Simulation summary

According to r2SCAN+rVV10, La₄GeS₃ (R3̄m) has an unscreened Drude plasma frequency ħω_p of 3.02 eV, a minimum Drude plasma frequency over polarization directions of 2.38 eV, a lowest bulk plasmon energy of 11.75 eV, a solar absorptance of an opaque sample of 57 %, a daylight transmittance of a 10 nm film of 55 % and a hyperbolic window width of 0.07 eV.

According to DFT-r2SCAN, Zr2PdAl3 (P63/mmc) has an unscreened Drude plasma frequency ħω_p of 3.40 eV, a minimum Drude plasma frequency over polarization directions of 2.92 eV, a lowest bulk plasmon energy of 16.85 eV, a solar absorptance of an opaque sample of 44 %, a daylight transmittance of a 10 nm film of 25 % and a hyperbolic window width of 0.00 eV.